Computed values

titanium tungsten vanadium germanide TiWV₂Ge₂ [P4mm] by RPA@r²SCAN => ΔE_f -0.32 eV per atom
AgAcOTe [P4/nmm] by vdW-DF-cx => ΔE_f -1.98 eV per atom
intermetallic Ca₂AgAl₇ [P4̄m2] by HSE06 hybrid DFT (remark: doubtful: it includes the strain energy of another functional's geometry) => ΔE_f -0.25 eV per atom
zinc tin selenide Zn₂SnSe₄ [I4̄2m] by r²SCAN+D3(BJ) => ΔE_f -0.64 eV per atom
intermetallic TaRuNiZn [F4̄3m] by HSE06 hybrid DFT => ΔE_f -0.32 eV per atom
nickel tungsten oxide NiWO₄ [P2/c] by BEEF-vdW (remark: not the ground state) => ΔE_f -1.71 eV per atom [experiment: formation enthalpy -1.9492 eV/atom (298 K)]
intermetallic TiNbCu₂ [P4/mmm] by AM05 => ΔE_f 0.02 eV per atom
indium gallium arsenide InGa₂As₃ [P6₃mc] by PET-OMAD-S (machine-learned potential) => ΔE_f -0.25 eV per atom